DFT results

Crystal	Space group	Theory	Remark	Conduction-band effective mass [m0]
Fr<sub>4</sub>Br<sub>3</sub>I	Cmmm	HSE06	-	0.34
SbAsN6	R3	r²SCAN	-	3.46
ScYF<sub>6</sub>	Fm-3m	GGA-PBEsol	doubtful	1.91
Rb2Ca2SbBi	P4mm	PBEsol+D3(BJ)	-	0.20
K2H2S	I4/mmm	r²SCAN	-	0.59
Al<sub>3</sub>GaN<sub>2</sub>P<sub>2</sub>	Pm	TASK	-	0.34
La<sub>4</sub>Se<sub>3</sub>SAt<sub>4</sub>	Cm	rVV10	-	1.76
Al4P2AsSb	R3m	r2SCAN+D3(BJ)	-	0.34
Mg2Cd2ZnS5	Cm	GGA-PBEsol	-	0.19
Ba4Tl3InAs4	Cm	HSE06	doubtful	0.65
Zn<sub>5</sub>Hg<sub>3</sub>S<sub>7</sub>Se	P3m1	optB88-vdW	-	0.09
Ag<sub>2</sub>YLaTe<sub>4</sub>	P2<sub>1</sub>	r²SCAN	-	0.68